DFT (r2SCAN) predicts that Ni3Sb (space group I4/mmm) has a magnetic moment per atom of 0.00 Bohr magnetons per atom.
DFT (r2SCAN) gives Ca4TlSn3 (space group P4/mmm) a magnetic moment per atom of 0.00 Bohr magnetons per atom.
DFT (r2SCAN) predicts that Fe3Co4Ga (space group R-3m) has a magnetic moment per atom of 1.88 Bohr magnetons per atom.
DFT (r2SCAN) predicts that Y2Au6Si3 (space group P-62m) has a magnetic moment per atom of 0.00 Bohr magnetons per atom.
r2SCAN+U gives FeS2O6 (space group P-1) a magnetic moment per atom of 0.00 Bohr magnetons per atom.
DFT (r2SCAN) gives CaY4Ni2Bi (space group I4/mcm) a magnetic moment per atom of 0.00 Bohr magnetons per atom.
DFT (r2SCAN) gives AlGeTaO6 (space group P42nm) a magnetic moment per atom of 0.00 Bohr magnetons per atom.
DFT (r2SCAN) gives Sc2MoC3 (space group C2/m) a magnetic moment per atom of 0.00 Bohr magnetons per atom.
r2SCAN+D4 predicts that ZrTaTe6 (space group Pm) has a magnetic moment per atom of 0.00 Bohr magnetons per atom.
r2SCANh gives SrCaTa2Nb2O12 (space group P-3) a magnetic moment per atom of 0.00 Bohr magnetons per atom.
DFT (r2SCAN) predicts that Co4NiBe3GeSi (space group R3m) has a magnetic moment per atom of 0.00 Bohr magnetons per atom.
DFT (r2SCAN) gives Hf3Au4Sn4 (space group I-42m) a magnetic moment per atom of 0.00 Bohr magnetons per atom.
r2SCAN+rVV10 gives TlB4N4 (space group P2/m) a magnetic moment per atom of 0.00 Bohr magnetons per atom.
DFT (r2SCAN) gives YO (space group Fm-3m) a magnetic moment per atom of 0.00 Bohr magnetons per atom.
r2SCAN+U predicts that CuTiO3 (space group Imm2) has a magnetic moment per atom of 0.00 Bohr magnetons per atom.
DFT-PBEsol predicts that Sc5Hf2N7 (space group Immm) has a magnetic moment per atom of 0.00 Bohr magnetons per atom.
DFT (r2SCAN) gives Rb4Pd (space group P-3m1) a magnetic moment per atom of 0.00 Bohr magnetons per atom.
hybrid DFT (HSE06) gives CaV2O6 (space group Pmn21) a magnetic moment per atom of 0.00 Bohr magnetons per atom.
DFT (r2SCAN) gives Ca2NiO4 (space group Pbam) a magnetic moment per atom of 0.00 Bohr magnetons per atom.
r2SCAN+D4 predicts that CuGaCOCl4 (space group P-1) has a magnetic moment per atom of 0.00 Bohr magnetons per atom.
r2SCAN+rVV10 gives CsDy3Se5 (space group Pnma) (remark: 4f moments left out) a magnetic moment per atom of 0.00 Bohr magnetons per atom.
hybrid DFT (HSE06) gives TiGeO4 (space group Cmmm) a magnetic moment per atom of 0.00 Bohr magnetons per atom.
DFT (r2SCAN) predicts that V3WN4 (space group P-6m2) has a magnetic moment per atom of 0.00 Bohr magnetons per atom.
DFT (r2SCAN) gives V3Mn15Fe3Si7 (space group R3) a magnetic moment per atom of 0.14 Bohr magnetons per atom.
DFT (r2SCAN) predicts that La2NiCu3Si4 (space group P-4m2) has a magnetic moment per atom of 0.00 Bohr magnetons per atom.
DFT-PBEsol predicts that LiPd2Al4 (space group R-3m) has a magnetic moment per atom of 0.00 Bohr magnetons per atom.
DFT (r2SCAN) predicts that NaGaTe2 (space group Pmc21) has a magnetic moment per atom of 0.00 Bohr magnetons per atom.
DFT (r2SCAN) predicts that Nb3ZnN (space group Cmcm) has a magnetic moment per atom of 0.00 Bohr magnetons per atom.
r2SCAN+rVV10 gives CsMgP7 (space group P212121) a magnetic moment per atom of 0.00 Bohr magnetons per atom.
r2SCANh gives NdTiNbO6 (space group P3) (remark: 4f moments left out) a magnetic moment per atom of 0.00 Bohr magnetons per atom.
DFT (r2SCAN) predicts that YbMo6S8 (space group R-3) (remark: the magnetic order is undecided) has a magnetic moment per atom of 0.04 Bohr magnetons per atom.
DFT (r2SCAN) predicts that Ti3Ta3N7 (space group R3) has a magnetic moment per atom of 0.00 Bohr magnetons per atom.